In3Te2 (R-3m), interstitial O by r²SCAN+rVV10 -> binding energy of one added O atom 2.05 eV, volume that one added O atom takes up 7.2 Å³, change of the cell's net moment with one O atom added 0.00 μB